Simulation summary

According to BEEF-vdW, a Nb_{Pt} center (11-fold site) in trigonal Pt2Ge in #157 (1 in every 18 substituted) has a mean density of states in a window of roughly ±0.4 eV centred on E_F of 0.342 states/eV per atom.

At the HSE06 level, orthorhombic Fe2Pd6Cu(100) in #69 (film thickness 7.8 Å) shows a mean density of states in a window of roughly ±0.2 eV centred on E_F of 0.334 states/eV per atom, a spin polarization ratio near the Fermi energy of -17.09 % and a max. atomic spin moment m_s of 3.771 μB.

At the MACE-MPA-0 (machine-learned potential) level, monoclinic BaScAuS3(010) in #11 (film thickness 7.8 Å) shows a specific surface energy of 0.32 J m-2.

At the PBEsol+DMFT level, γ-Ti3O5 in C2/c shows a largest paramagnetic-state d-shell local moment at long times of 0.408 μB and a max. d-shell μ_inst of 1.332 μB.

At the r²SCAN+SOC level, a Hf_{La} center (site 3 of 3) in monoclinic BaLa5Sb6 in #12 (1 in every 15 substituted) (remark: doubtful: it includes the strain energy of another functional's geometry) shows an energy of substitution of 1.82 eV.

According to HSE06, tetragonal YbAsO4 in #141 has a Hill-averaged shear modulus G_H of 69.91 GPa, a VRH-averaged elastic modulus E of 182.9 GPa, an elastic modulus C11 of 276.0 GPa, an elastic modulus C12 of 53.07 GPa, an elastic modulus C13 of 110.7 GPa and an elastic modulus C33 of 364.4 GPa.

At the r2SCAN level, monoclinic Hf3TaPt4Si4 in #6 shows a mean density of states in a window of roughly ±0.4 eV centred on E_F of 0.359 states/eV per atom and an alloy formation enthalpy from the Pnma parent compounds HfPtSi and TaPtSi of 5.324 meV per atom.

According to HSE06, orthorhombic V2O5 in #59 has a calculated largest energy gap near the Fermi level of 3.422 eV and a calculated E_gap (HOMO-LUMO) of 3.422 eV. In the lab, it shows a band gap of 2.1 eV.